crystal; space group; functional; remark; E_mix (ref. LaPdGa2Ge and LaPdAl2Ge, both Imm2) [meV/atom]
monoclinic LaPdAlGaGe; C2; vdW-DF-C09; doubtful: it includes the strain energy of another functional's geometry; 15.08